## LN-type ZnSnO3, under biaxial strain of +3% in the (11-20) plane
GGA-PBEsol results
remark: without LO-TO splitting
highest-frequency Γ mode without LO–TO splitting: 640 1/cm

## SrCo2Al9 (P6/mmm)
r²SCAN+rVV10 results
cell volume per atom: 17.3 Å³/atom